CsH2PO4 (P21)
functional: r²SCAN
EFG tensor eigenvalue Vzz for Cs: -1.01 ×10²¹ V/m²
ηQ(Cs): 0.80
magnitude of CQ(Cs): 0.084 MHz
highest zero-field quadrupole resonance frequency of the Cs nuclei: 0.017 MHz
EFG tensor eigenvalue Vzz for P: -3.77 ×10²¹ V/m²
ηQ(P): 0.73

RbCoNpS3 (P21/m)
functional: r²SCAN+rVV10
EFG tensor eigenvalue Vzz for Rb: -2.85 ×10²¹ V/m²
ηQ(Rb): 0.67
magnitude of CQ(Rb): 9.21 MHz
highest zero-field quadrupole resonance frequency of the Rb nuclei: 4.94 MHz
EFG tensor eigenvalue Vzz for Co: 3.01 ×10²¹ V/m²
ηQ(Co): 0.26

chernovite-(Y) (yttrium arsenate)
functional: r²SCAN
EFG tensor eigenvalue Vzz for Y: 0.013 ×10²¹ V/m²
ηQ(Y): 0.00
EFG tensor eigenvalue Vzz for As: -3.61 ×10²¹ V/m²
ηQ(As): 0.00
magnitude of CQ(As): 27.2 MHz
highest zero-field quadrupole resonance frequency of the As nuclei: 13.6 MHz

TaAlB4 (Immm)
functional: r²SCAN
EFG tensor eigenvalue Vzz for Al: 1.42 ×10²¹ V/m²
ηQ(Al): 0.63
magnitude of CQ(Al): 5.04 MHz
highest zero-field quadrupole resonance frequency of the Al nuclei: 1.42 MHz
EFG tensor eigenvalue Vzz for B: 0.84 ×10²¹ V/m²
ηQ(B): 0.34

C13H10BrN3O3 (P-1)
functional: r²SCAN+rVV10
EFG tensor eigenvalue Vzz for Br: 78.1 ×10²¹ V/m²
ηQ(Br): 0.05
magnitude of CQ(Br): 583 MHz
highest zero-field quadrupole resonance frequency of the Br nuclei: 292 MHz

Ag2CuTeSe4 (I-4)
functional: r²SCAN+rVV10
EFG tensor eigenvalue Vzz for Se: 33.2 ×10²¹ V/m²
ηQ(Se): 0.06

K2GdCl5 (Pnma)
functional: r²SCAN+rVV10
EFG tensor eigenvalue Vzz for K: -0.88 ×10²¹ V/m²
ηQ(K): 0.96
magnitude of CQ(K): 1.28 MHz
highest zero-field quadrupole resonance frequency of the K nuclei: 0.733 MHz
EFG tensor eigenvalue Vzz for Gd: -7.64 ×10²¹ V/m²
ηQ(Gd): 0.49

Pt4AuP (C2/c)
functional: r²SCAN
EFG tensor eigenvalue Vzz for P: 3.28 ×10²¹ V/m²
ηQ(P): 0.50

Ta6W5Al (Immm)
functional: r²SCAN
EFG tensor eigenvalue Vzz for Al: 0.23 ×10²¹ V/m²
ηQ(Al): 0.75
magnitude of CQ(Al): 0.830 MHz
highest zero-field quadrupole resonance frequency of the Al nuclei: 0.229 MHz

LuBiO3 (C2/c)
functional: r²SCAN
EFG tensor eigenvalue Vzz for Bi: -51.1 ×10²¹ V/m²
ηQ(Bi): 0.45
magnitude of CQ(Bi): 521 MHz
highest zero-field quadrupole resonance frequency of the Bi nuclei: 85.5 MHz

SrPt3Zn2 (P6/mmm)
functional: r²SCAN
EFG tensor eigenvalue Vzz for Sr: 2.31 ×10²¹ V/m²
ηQ(Sr): 0.00
magnitude of CQ(Sr): 17.0 MHz
highest zero-field quadrupole resonance frequency of the Sr nuclei: 2.83 MHz
EFG tensor eigenvalue Vzz for Zn: -7.78 ×10²¹ V/m²
ηQ(Zn): 0.00

Sc2Al2Ge2C (I4/mmm)
functional: r²SCAN
EFG tensor eigenvalue Vzz for Sc: -3.74 ×10²¹ V/m²
ηQ(Sc): 0.00
magnitude of CQ(Sc): 19.9 MHz
highest zero-field quadrupole resonance frequency of the Sc nuclei: 4.27 MHz
EFG tensor eigenvalue Vzz for Al: -4.41 ×10²¹ V/m²
ηQ(Al): 0.54

Ba2LuCmO6 (Fm-3m)
functional: r²SCAN
EFG tensor eigenvalue Vzz for Ba: 0.00 ×10²¹ V/m²
EFG tensor eigenvalue Vzz for Lu: 0.00 ×10²¹ V/m²
Vzz at the Cm site: 0.00 ×10²¹ V/m²
EFG tensor eigenvalue Vzz for O: 3.10 ×10²¹ V/m²
ηQ(O): 0.00
magnitude of CQ(O): 1.92 MHz

Ag2HfF6 (C2/c)
functional: r²SCAN
EFG tensor eigenvalue Vzz for Ag: 5.54 ×10²¹ V/m²
ηQ(Ag): 0.47
EFG tensor eigenvalue Vzz for Hf: 20.7 ×10²¹ V/m²
ηQ(Hf): 0.82
magnitude of CQ(Hf): 1684 MHz
highest zero-field quadrupole resonance frequency of the Hf nuclei: 335 MHz

Na2MgZnSb2 (Ibam)
functional: r²SCAN+rVV10
EFG tensor eigenvalue Vzz for Na: -0.199 ×10²¹ V/m²
ηQ(Na): 0.83
magnitude of CQ(Na): 0.500 MHz
highest zero-field quadrupole resonance frequency of the Na nuclei: 0.277 MHz
EFG tensor eigenvalue Vzz for Mg: 0.25 ×10²¹ V/m²
ηQ(Mg): 0.65

C15H16N2S (P-1)
functional: r²SCAN+rVV10
EFG tensor eigenvalue Vzz for S: 21.6 ×10²¹ V/m²
ηQ(S): 0.56
magnitude of CQ(S): 36.2 MHz
highest zero-field quadrupole resonance frequency of the S nuclei: 19.0 MHz

BaCu2Al9 (I41/amd)
functional: r²SCAN
EFG tensor eigenvalue Vzz for Ba: -1.31 ×10²¹ V/m²
ηQ(Ba): 0.00
magnitude of CQ(Ba): 7.49 MHz
highest zero-field quadrupole resonance frequency of the Ba nuclei: 3.75 MHz
EFG tensor eigenvalue Vzz for Cu: -0.34 ×10²¹ V/m²
ηQ(Cu): 0.16

Ba6AuAs2N (P21/c)
functional: r²SCAN+rVV10
EFG tensor eigenvalue Vzz for As: -4.23 ×10²¹ V/m²
ηQ(As): 0.82
magnitude of CQ(As): 31.8 MHz
highest zero-field quadrupole resonance frequency of the As nuclei: 17.6 MHz
EFG tensor eigenvalue Vzz for N: -1.19 ×10²¹ V/m²
ηQ(N): 0.69

La2Zn2In (P4/mbm)
functional: r²SCAN
EFG tensor eigenvalue Vzz for La: -6.18 ×10²¹ V/m²
ηQ(La): 0.60
magnitude of CQ(La): 30.8 MHz
highest zero-field quadrupole resonance frequency of the La nuclei: 6.34 MHz
EFG tensor eigenvalue Vzz for Zn: -2.05 ×10²¹ V/m²
ηQ(Zn): 0.49

Ca2Pd2Cu (C2/c)
functional: r²SCAN
EFG tensor eigenvalue Vzz for Ca: 2.35 ×10²¹ V/m²
ηQ(Ca): 0.52
magnitude of CQ(Ca): 2.31 MHz
highest zero-field quadrupole resonance frequency of the Ca nuclei: 0.482 MHz
EFG tensor eigenvalue Vzz for Pd: -12.2 ×10²¹ V/m²
ηQ(Pd): 0.98

Y6Sb2Te3S (C2/m)
functional: r²SCAN+rVV10
EFG tensor eigenvalue Vzz for Sb: 2.11 ×10²¹ V/m²
ηQ(Sb): 0.80
magnitude of CQ(Sb): 27.7 MHz
highest zero-field quadrupole resonance frequency of the Sb nuclei: 7.57 MHz
EFG tensor eigenvalue Vzz for S: -1.79 ×10²¹ V/m²
ηQ(S): 0.52

Tl3Mg2CoF9 (P-3m1)
functional: r²SCAN+U
EFG tensor eigenvalue Vzz for Mg: 0.011 ×10²¹ V/m²
ηQ(Mg): 0.02
magnitude of CQ(Mg): 0.051 MHz
highest zero-field quadrupole resonance frequency of the Mg nuclei: 0.015 MHz
EFG tensor eigenvalue Vzz for Co: 8.96 ×10²¹ V/m²
ηQ(Co): 0.00

YAu5 (F-43m)
functional: r²SCAN
EFG tensor eigenvalue Vzz for Y: 0.00 ×10²¹ V/m²

SrIrIn3 (Pnma)
functional: r²SCAN
EFG tensor eigenvalue Vzz for Sr: 4.66 ×10²¹ V/m²
ηQ(Sr): 0.67
magnitude of CQ(Sr): 34.4 MHz
highest zero-field quadrupole resonance frequency of the Sr nuclei: 5.51 MHz